| Compound | System | Method | Remark | Isotropic component of the aluminum-27 hyperfine interaction [MHz] | ²⁷Al anisotropic hyperfine constant b (A∥ = a + 2b) [MHz] |
|---|---|---|---|---|---|
| α-Al2O3 | Ca_Al–F_O center, charge +1, spin 1/2, about C1 symmetry, nucleus: Al with 6 O at 1.85 to 1.97 Å, 1.87 Å from the atom with the most spin | r²SCAN on HSE06 geometries | the isotropic part lacks core polarization | -11.4 | 0.65 |
| wurtzite AlN | Zr_Al defect, charge 0, spin 1/2, about Cs symmetry, nucleus: Al with 4 N at 1.87 to 1.92 Å, 2.95 Å from the atom with the most spin, mean of 2 alike | DD-PBE0 on HSE06 geometries | the isotropic part lacks core polarization | 5.28 | -0.58 |